Calculated properties

We ran ωB97M-V/SMD//B3LYP-D4 on the intermediate in the aqueous cleavage of the Ge-Si bond of GeH2(SiH3)-SiH3 (a cluster model of SiGe) by OH⁻ (no further explicit waters, etchant at 1 mol/L, direct path with no adduct; at this point: with the bond broken and a new group on the center) and found that its IAO charge on the central Ge atom is 0.64 e, its partial charge on the leaving silicon from intrinsic atomic orbital analysis is -0.30 e and its new-bond Ge–O Wiberg index is 0.76.